First-principles data

| formula | symmetry | case | theory | remark | DOS within ~0.4 eV of E_F [states/eV per atom] |
|---|---|---|---|---|---|
| Si3GeC4 | Pm-3m | - | DFT-PBE | doubtful | 0.214 |
| TiHfS₂Se₂ | - | two-dimensional (2D) nanosheet | DFT (LDA) | - | 0.168 |
| NbWS4 | P-6m2 | neutral W-on-Nb antisite, 24-atom cell | GFN1-xTB (tight binding) | - | 0.382 |
| rock-salt LaTe | - | bromine substitutional on tellurium (Br_Te), substitution level 1/16 | AM05 | - | 0.697 |
| Bi₂Ni₂HfSr | R3m | aluminum substitutional on nickel (Al_Ni) (4-fold site), doped with 12.5% aluminum | DFT-PBEsol | - | 0.360 |
| MoAlB MAB phase | Cmcm | - | DFT-PBEsol | - | 0.228 |
| AlGaNP | Pmm2 | oxygen substitutional on phosphorus (O_P), doped with 12.5% oxygen | DFT (r2SCAN) | - | 0.071 |
| Mo2Ta2S7Se | P3m1 | P substituting for S (site 7 of 7), 1 in 21 | PBE+D3(BJ) | - | 0.350 |